First-principles data

Formula & Space group & Theory & Density of states within about 0.2 eV of the Fermi level [states/eV per atom] & Largest spin moment on one atom [μB] & Largest orbital moment on one atom, in size [μB] \\
\hline
Sm2ZnGa & P4/mmm & PBEsol+SOC & 4.137 & 5.438 & 1.671 \\